GGA-PBEsol gives the band of the symmetric Ru-C stretch of CH3 bonded to three Ru (one mode per cell) at the reacting site after the step AlMe2(OiPr) → AlMe(OiPr)* + Me* on clean Ru(0001) surface (supercell cross-section 1.0 nm²) (remark: not checked against measurements; the product may have lower forms) an infrared intensity I⊥ (per cell, field perpendicular to the surface plane) of 0.3 km/mol.
DD-PBE0 predicts that the fluorine-on-oxygen substitutional defect in InGaZnO4 (amorphous) (original site bonds O–Ga 1.82 Å, O–Zn 2.01 Å, O–In 2.11 Å, EF = E_CBM, chemical potentials from ½F2 and ½O2) (remark: a learned potential made the glass; not checked against measurements; one site in one model; includes a lasting rearrangement of the glass) has a defect formation energy E^f[X^q] for q = +1 of -0.33 eV.
r²SCAN gives an O atom (bonded to 3 Ga; 3.69 Å from the defect) at an O vacancy holding one H (charge +1; as H on metal; the missing O was bonded to 3 Ga; nearest metals Ga at 1.8 Å, Ga at 2.1 Å, Ga at 2.4 Å, Ga at 3.2 Å and Ga at 3.5 Å) in Ga2O3 in the amorphous phase (remark: not checked against measurements; a learned potential made the glass; without the cell's charged background, about 0.2 eV higher per unit of positive charge; with the core hole its sign may differ) an O 1s BE shift (initial state only) vs. mean O BE of the defect-free film of 0.34 eV and an initial-state O 1s core-level binding energy shift relative to the same atom in the defect-free structure of 0.08 eV.
r²SCAN-D4//ωB97X-D3(BJ) gives the gas-phase dissociative electron attachment e⁻ + Y(NEtMe)2(OH) → Y(NEtMe)2 + OH⁻ (remark: not checked against measurements) a 0 K thermochemical threshold energy of 3.64 eV.
r²SCAN+rVV10 gives the reaction O-H* + (O)2BCl* → (O)3B* + HCl (later ligand exchange; following O-H* + BCl3 → O-BCl2* + HCl and then O-H* + O-BCl2* → (O)2BCl* + HCl; the grafted B is bonded to two O and one OH of the surface) on hydroxylated α-Al2O3(0001), with 15.3 bridging OH per nm² (1.37 nm² cell) a Bader net atomic charge on the reacting O atom, transition state of -1.56 e, a Bader net atomic charge on the reacting H atom, transition state of 0.62 e, a Bader net atomic charge on the reacting B atom, transition state of 2.40 e and a Bader net atomic charge on the reacting Cl atom, transition state of -0.75 e.
r²SCAN+rVV10 gives Et3Al on bare Pd(111) (adsorbed without dissociation, 0.95/nm²) (remark: partly dissociated, with a bond stretched by over 18%; at best metastable, as a reacted form is lower in r2SCAN+rVV10) a sum of the net atomic Bader charges over the adsorbate of 1.03 e and a change in surface work function due to the adsorbate of -1.02 eV.
r²SCAN+rVV10 predicts that the reaction O-GaCl2* + Sb(SiMe3)3 → O-GaCl(Sb(SiMe3)2)* + SiMe3Cl (ligand swap with a co-reactant; following O-H* + GaCl3 → O-GaCl2* + HCl; the grafted Ga is bonded to one O and one OH of the surface) on low-cristobalite SiO2(101) with 4.9 single silanol groups per square nanometre (periodic surface cell, 1.63 nm²) has a d_Ga-Sb (new bond, final state) of 2.52 angstrom.
ωB97M(2) with measured sublimation enthalpies and rev-vdW-DF2's formation energy of the solid gives the reaction 2 Ni(iPr-dad)2(g) + 3 AlI3(g) → Ni2Al3(s) + 8 CH3CCH(g) + 8 HCN(g) + 15/2 H2(g) + 9 HI(g) (iPr-dad: 1,4-diisopropyl-1,4-diazabutadiene) (remark: the same calculation in ωB97M-V missed its lab check) a ΔHr at 298 K of 32.68 eV.